Computed values

Task: estimate the r2SCAN result for the In-Sn-Bi compound In2SnBi2 (space group C2/m, No. 12) (remark: without LO-TO splitting).
Answer: top optical phonon 113 cm-1

Task: estimate the LDA result for In2Ga4AlP7 (space group Imm2).
Answer: theoretical smallest direct gap 1.223 eV

Task: estimate the HSE06 result for the Ru-Cu-Al compound Ru2CuAl3 (space group P4/mmm, No. 123).
Answer: volume 13.2 Å³/atom

Task: estimate the PBEsol+DMFT result for ordered Ta0.5Nb0.5C (space group P-6m2, No. 187).
Answer: largest lasting moment of a d shell in the paramagnet 0.057 μB, largest instantaneous moment of a d shell 1.660 μB and mass enhancement of the quasiparticles 1.033

Task: estimate the HSE06 result for CrCo2 (space group P63/mmc).
Answer: elastic constant C33 539.0 GPa, elastic constant C44 118.2 GPa, Poisson's ratio (Hill average) 0.378, longitudinal speed of sound in a polycrystal 6.474 km/s, transverse speed of sound in a polycrystal 2.870 km/s and elastic Debye temperature 444.4 K

Task: estimate the HSE06+D3(BJ) result for Nb3S2 (niobium sulfide) (space group I4/mmm, No. 139).
Answer: energy of formation -1.00 eV/atom

Q: What does TPSSh give for ordered Sc0.25Ga0.5Al0.25N (space group P2/m, No. 10) (at the lattice parameters of ScIn2AlN4)?
A: The theoretical smallest direct gap is 1.668 eV.

Task: estimate the PBEsol result for Zn4InHg3Al4 (space group I4mm).
Answer: theoretical band gap 0.00 eV

Task: estimate the HSE06 result for RbF2 (space group I4/mmm).
Answer: density of states within about 0.2 eV of the Fermi level 1.256 states/eV per atom and mean Fermi velocity 1.385 10⁵ m/s

Task: estimate the PBEsol result for double perovskite LiLa2NbO6 (-0.5% isotropic strain within the (001) plane).
Answer: volume 12.6 Å³/atom

Q: What does PBEsol give for the Mo-Rh-Pt compound Mo3Rh2Pt (space group P4/mmm, No. 123) (at the lattice parameters of V3Rh2Pt)?
A: The resistivity from phonons at 300 K (in the basal plane) is 8.518 μΩ cm, the resistivity from phonons at 300 K (along c) is 12.92 μΩ cm, the electron-phonon coupling constant λ is 0.322 and the electrons' mean free path at 300 K is 13.14 nm.

Task: estimate the r²SCAN0 result for LaO2 (lanthanum oxide) (space group Amm2, No. 38).
Answer: theoretical band gap 5.34 eV